DFT results

| compound | space group | system | theory | remark | result |
|---|---|---|---|---|---|
| rhombohedral BiIrLi2O6 | R3 | - | r2SCAN | - | electric field gradient V_zz at Ir 2.74 ×10²¹ V/m²; EFG asymmetry parameter η at the Ir site 0.00 |
| MnRu2As | Fm-3m | - | r²SCAN with spin–orbit coupling | - | μ_orb of Mn (spins ∥ [1 1 −1]) 0.025 μ_B; μ_orb of Mn (spins ∥ [1 −1 0]) 0.027 μ_B |
| NdCu3Fe4O12 | Im-3 | at 600 K | r²SCAN+U | - | phonon frequency below which 50% of the heat is carried 65 cm^-1; phonon frequency below which 90% of the heat is carried 208 cm^-1 |
| monoclinic AsBa2GaSn | P2_1/m | positive charge carriers (holes) | r²SCAN with spin–orbit coupling | The undoped crystal's own electrons and holes change the coefficient by 10 μV/K or more up to 10¹⁹ per cm³ at 300 K, up to 10²⁰ at 600 K and up to 10²⁰ at 900 K, and the second set's often at heavier doping and lower temperature too. Those values hang on the gap, and on giving electrons and holes the same relaxation time. r2SCAN usually makes a gap too narrow. HSE06 gives these bands a gap of 0.22 eV | maximum S²σ/τ at 600 K for abs(S) ≥ 100 μV/K 8.4 ×10¹⁰ W/(m K² s) |